First-principles data

1. Zn-substituted wurtzite BeO (4.17% cation-site substitution), cell and ions relaxed to zero stress, single Be46Zn2O48 SQS cell: HSE06 on r2SCAN+rVV10 geometries (remark: this method missed its lab check) computed bandgap (counting any defect levels) 8.59 eV
2. aluminum nitride, pair made of a B substitutional on Al and a B substitutional on Al, charge +1, spin 1/2, about C1 symmetry, nucleus: Al with 4 N at 1.85 to 1.96 Å, 1.96 Å from the atom with the most spin: DD-PBE0 on HSE06 geometries (remark: the isotropic part lacks core polarization) ²⁷Al Fermi contact coupling A_iso -23.8 MHz, ²⁷Al anisotropic hyperfine constant b (A∥ = a + 2b) 1.01 MHz
3. amorphous SiO2 with a surface OH density of 4.1 nm⁻², band of the bend of OH bonded to Si (the 2nd highest in wavenumber of 3 such; one mode per cell) at the reacting site before the step O-H* + SiMe3(NC4H8) → O-SiMe2(NC4H8)* + CH4, 1.5 nm² per periodic cell: DFT (PBEsol) (remark: not checked against measurements; one small patch, and a learned potential made the glass) infrared band strength per cell for out-of-plane polarisation 2.9 km/mol
4. amorphous In-Zn oxide (In:Zn = 1:5), Zn atom (bonded to 4 O; 3.78 Å from the defect) at an O vacancy holding two H (charge +2; as one H on metal and a hydroxyl; the missing O was bonded to 2 In and 2 Zn; nearest metals Zn at 1.9 Å, Zn at 1.9 Å, In at 2.6 Å, In at 2.9 Å and Zn at 3.3 Å): r2SCAN meta-GGA (remark: such values missed their lab check; a learned potential made the glass) ⁶⁷Zn quadrupolar coupling constant C_Q 14.4 MHz, η (EFG) 0.34
5. diamond (carbon), pair made of O at a substitutional site and Al at a substitutional site, charge 0, spin 1/2, about Cs symmetry, nucleus: C with 4 C at 1.53 to 1.55 Å, 2.32 Å from the atom with the most spin, mean of 2 alike: PBEsol on HSE06 geometries ¹³C Fermi contact term a 38.9 MHz, dipolar ¹³C hyperfine coupling constant T (A∥ = a_iso + 2T) 4.94 MHz, site spin magnetisation (Voronoi-cell integration) 0.042 electrons
6. BN (F-43m), C on B's site next to Mg on B's site, charge -1, spin 1/2, about C1 symmetry, nucleus: B with 4 N at 1.50 to 1.58 Å, 2.36 Å from the atom with the most spin: r2SCAN on HSE06 geometries (remark: this charge is never the stable one; in a test radical the isotropic part was over 25% off the all-electron value) isotropic ¹¹B hyperfine coupling constant 28.5 MHz, dipolar hyperfine coupling T of ¹¹B (A∥ = a_iso + 2T) 2.11 MHz
7. wurtzite beryllium oxide (P6_3mc, No. 186), V_Be-mediated Ga_Be diffusion, path: the lowest for long-range travel within one plane, charge -1: DFT (PBEsol) (remark: a rival form or path lies close; not checked against measurements) migration volume (positive if pressure raises the barrier) 2.4 Å^3, strain derivative of the migration barrier for biaxial strain in the (001) plane (tensile positive) 25 meV/%, minimum strain derivative of the migration barrier over orientations, uniaxial stress along [100] (tensile strain positive) 3 meV/%, largest (most positive) strain coefficient of the migration energy among orientations, under uniaxial tension along [100] 18 meV/%
8. hexagonal osmium (P6_3/mmc, No. 194), vacancy-assisted Hf migration, substituting for Os, as a complex with a vacant Os site: r2SCAN meta-GGA Bader charge of Hf in the lowest-energy configuration 1.72 e, local magnetic moment on Hf in the most stable configuration 0 Bohr magnetons, relaxation volume in the lowest-energy state 1.3 Å^3, closest Hf-Os contact in the lowest-energy structure 2.68 Å